Computed values

4H-SiC, Se–vacancy complex (Se_{Si}–V_{Si}), lowest-energy structure on the migration pathway by HSE06 (remark: a rival form or path lies close; not checked against measurements) -> relaxation volume (charge +1, Fermi level at the valence band top) -5.8 Å³, relaxation volume (charge +1, Fermi level at the conduction band bottom) -5.4 Å³
a-Al2O3 with an OH site density of 7.2 sites/nm², Mo(CO)6 adsorbed on a full inhibitor layer of butyl(dimethylamino)dimethylsilane (bound by SiMe2(nBu)(NMe2) + H* → SiC6H15* + C2H7N; 2.7 per nm²), less one molecule per cell,, 1.11 nm² supercell by HSE06-D3(BJ)//r²SCAN+rVV10 (remark: not checked against measurements; one patch of a glass that a learned potential made; the reference layer relaxed to a lower form; the slab has a lower form) -> molecular adsorption energy (negative if bound) -0.54 eV
gaseous TaOF, name: fluorooxotantalum by PBE0-D3(BJ)//ωB97X-D3(BJ) -> electronic energy of the triplet relative to the singlet 0.14 eV
Ir(111)-(2×2) with 0.25 ML of O in fcc sites, O atom (bonded to C and Al, and to Ir of the surface) of intact adsorbed AlMe2(OiPr), at a coverage of 0.98/nm² by r²SCAN+rVV10 (remark: at best metastable, as a reacted form is lower) -> bond length O-C 1.47 Å, bond length O-Al 1.87 Å, bond length O-Ir (to the surface) 2.13 Å, height above the adsorbate-free surface's top heavy atom 1.0 Å
CF3 adsorbed on OH-terminated amorphous SiO2 (4.1 OH nm⁻²), 0.69 intact molecules per nm² by r²SCAN+rVV10 (remark: one small patch, and a learned potential made the glass; the surface is metastable, as it has a lower form; at best metastable, as a reacted form is lower in r2SCAN+rVV10) -> deformation energy of the surface 0.00 eV, deformation energy of the adsorbate 0.00 eV, interaction energy of the deformed adsorbate and surface -0.36 eV, nonlocal dispersion term of the adsorption energy -0.23 eV, zero-point energy change on adsorption 0.01 eV, highest harmonic wavenumber of the adsorbate 1217 cm-1
reaction Mo(PhEt)2* + O* → Mo(cyclo[C(CHCH3)CHCHCHCHCH])(PhEt)* + OH* on Mo(110) precovered with 4.6 O per nm², 1.75 nm² cell, PhEt: ethylbenzene by harmonic transition-state theory on optB88-vdW//rev-vdW-DF2 (remark: the same calculation in rev-vdW-DF2 missed its lab check on clean surfaces' barriers; may be too fast, as any rise to the separated fragments isn't counted) -> log10 of the forward rate constant in s⁻¹ (200 °C, per site at unit coverages) -3.7, log10 of the forward rate constant in s⁻¹ (300 °C, per site at unit coverages) -0.9, log10 of the forward rate constant in s⁻¹ (400 °C, per site at unit coverages) 1.2
amorphous HfO2 with 6.7 OH per nm², reaction O-H* + HfCl4 → O-HfCl3* + HCl at a full inhibitor layer of butylphosphonic acid (bound by BuPO3H2 + OH* → PC4H10O3* + H2O; 3.3 per nm²), 1.19 nm² cell, gas at 10 Pa by transition-state theory on ωB97M-V//r²SCAN+rVV10 (remark: not checked against measurements; one patch of a glass that a learned potential made; the top may be a constrained point on the way into the layer; with estimated vibrations) -> log10 of the net rate per site in s⁻¹, ignoring competing reactions (150 °C) 0.2, log10 of the net rate per site in s⁻¹, ignoring competing reactions (250 °C) 2.6, log10 of the net rate per site in s⁻¹, ignoring competing reactions (350 °C) 3.1
amorphous In-Ga-Zn oxide (In:Ga:Zn = 2:1:2), O atom (bonded to 2 Ga and 2 Zn; 3.50 Å from the defect) at an O vacancy (charge 0; the missing O was bonded to 1 In, 1 Ga and 1 Zn; nearest metals Ga at 1.5 Å, Zn at 1.6 Å, In at 2.2 Å, Zn at 3.3 Å and Zn at 3.4 Å) by HSE06 on r²SCAN geometries (remark: such values missed their lab check; a learned potential made the glass) -> quadrupole coupling C_Q of ¹⁷O -3.23 MHz
amorphous indium-gallium oxide (3:1 In:Ga), O atom (neighbours In at 2.04 Å (which has 4 O), In at 2.11 Å (6 O), In at 2.15 Å (5 O); 3.33 Å from the defect) at an O vacancy (charge +1; the missing O was bonded to 4 In; nearest metals In at 2.0 Å, In at 2.3 Å, In at 2.6 Å, In at 3.4 Å and In at 3.9 Å) by HSE06 on r²SCAN geometries (remark: a learned potential made the glass; it may ionize in a larger cell; this form is never the stable one in HSE06) -> net s spin on the atom (in its PAW sphere) 0.005 electrons, net p spin on the atom (in its PAW sphere) 0.049 electrons
gaseous SiBr3CH3, 10 Pa in 100 Pa of N2 by unimolecular rate theory on r²SCAN-D4//PBE0-D3(BJ) (remark: the same calculation in ωB97M-V missed its lab check on main-group rates) -> log10 of the total one-step unimolecular decomposition rate in s⁻¹ (100 °C) -28.2, log10 of the total one-step unimolecular decomposition rate in s⁻¹ (200 °C) -19.0, log10 of the total one-step unimolecular decomposition rate in s⁻¹ (300 °C) -12.6, log10 of the total one-step unimolecular decomposition rate in s⁻¹ (400 °C) -8.2, temperature at which the total one-step unimolecular decomposition rate reaches 0.01 s⁻¹ 630 °C
paratellurite (TeO2), Cl interstitial (Cl_{i}) by HSE06 (remark: a lower state may be missing; this method missed its lab check) -> highest stable charge 1 e, lowest stable charge -1 e
bare W(110), surface W atom (bonded to H and 10 W, and to C of the adsorbate; level with the adsorbate-free surface's top heavy atom; one of 3 alike) beside reacted Ti(NMe2)4 (split into C8H23N4Ti (on W) and H (on W)), coverage 0.88 per nm² by RPBE ΔSCF on r²SCAN+rVV10 geometries (remark: its lab check passed, but had no case like this; other products may be lower) -> core-level W 4f7/2 binding energy (from the Fermi level, calibrated to one measured line) 31.20 eV, core-level W 4f7/2 binding-energy shift (relative to the substrate's own line) -0.19 eV
scission of surface-bound SiH2N(CH3)2 into surface-bound N(CH3)2 and SiH2 on the Ni/Si termination of NiSi(111) by rev-vdW-DF2 (remark: this method missed its lab check) -> activation barrier from the adsorbed reactant 0.64 eV
the gas-phase dissociative electron attachment e⁻ + tBuF → tBu⁻ + F, parent molecule: tert-butyl fluoride by r²SCAN-D4//ωB97X-D3(BJ) (remark: not checked against measurements) -> thermochemical threshold energy at 0 K 4.98 eV
amorphous In-Ga oxide (In:Ga = 1:2), Ga atom (neighbours O at 1.83, 1.87 and 1.88 Å; H at 1.59 Å; nearest metal In at 2.87 Å; 1.59 Å from the defect) at an O vacancy holding one H (charge +1; as H on metal; the missing O was bonded to 1 In and 2 Ga; nearest metals Ga at 1.9 Å, Ga at 2.0 Å, In at 2.3 Å, In at 3.3 Å and Ga at 3.5 Å) by r²SCAN (remark: not checked against measurements; a learned potential made the glass; without the cell's charged background, about 0.2 eV higher per unit of positive charge; with the core hole its sign may differ) -> initial-state Ga 1s binding-energy shift (relative to its element's mean in the defect-free film) 0.19 eV, initial-state Ga 1s binding-energy shift (relative to the same atom without the defect) 0.33 eV
the gas-phase dissociation CF2Cl → CFCl + F by ωB97M-V//ωB97X-D3(BJ) (remark: not checked against measurements) -> bond dissociation energy at 0 K 3.91 eV